## layered RhLiO2
N12-SX results
calculated lowest direct bandgap: 3.602 eV

## HfCu2S3 (space group P21/m), (100) slab, 12.1 Å thick film
SOGGA results
calculated lowest direct bandgap: 0.538 eV

## Sn2InTe3 (space group P-3m1), (11-20) slab, 8.8 Å thick film
r²SCAN results
calculated lowest direct bandgap: 0.609 eV

## AlP3 (space group R-3m), (11-20) surface, 10.6 Å film
HSE06 results
calculated lowest direct bandgap: 0.588 eV